Ti$_2$WSn [P4/mmm] was studied in DFT-r2SCAN, where its principal component of the electric field gradient at the tin site equals -6.33 ×10²¹ V/m² and its EFG asymmetry (Sn) equals 0.00.

Within DFT-r2SCAN, AuPb2 [I4/mcm] is found to have a σ$_{abs}$/V for a small spherical nanoparticle in water at λ = 400–700 nm of 10 μm²/μm³ and a σ$_{abs}$/V for a small spherical nanoparticle in water at λ = 700–1350 nm of 3.2 μm²/μm³.

Within DFT-r2SCAN, VCrAl [I4mm] is found to have a total magnetic moment per atom of 0.00 Bohr magnetons per atom.

Within r²SCAN+U, AgFeF$_4$ [Cmcm] is found to have a c-axis hole effective mass of 5.3 m0, a hole effective mass along a of 6.3 m0 and a hole effective mass along the b axis of 46 m0.

NbPdAs$_2$ [Pnma] was studied in DFT-r2SCAN, where its bare Drude plasma energy equals 3.01 eV, its minimum unscreened plasma energy over polarizations equals 2.43 eV, its lowest plasmon frequency equals 19.66 eV, its fraction of incident sunlight absorbed by an opaque specimen equals 46 %, its luminous transmittance of a 10 nm thick film equals 24 % and its bandwidth of hyperbolic dispersion equals 0.00 eV.

BaMgAl [Pnma] was studied in DFT-r2SCAN, where its σ$_{abs}$/V for a small spherical nanoparticle in water at λ = 400–700 nm equals 18 μm²/μm³ and its σ$_{abs}$/V for a small spherical nanoparticle in water at λ = 700–1350 nm equals 6.2 μm²/μm³.

Within DFT-HSE06, CH$_2$N$_4$O [P4$_1$2$_1$2] is found to have a computed smallest direct gap of 5.94 eV and a computed E$_g$ (with SOC) of 5.94 eV.

Within DFT-r2SCAN, Mg$_4$Zn$_2$Al [R$\bar{3}$m] is found to have a Zn 3d PDOS at E$_F$ (states/eV/Zn atom) of 0.006 and an Al 3p PDOS at E$_F$ (states/eV/Al atom) of 0.27.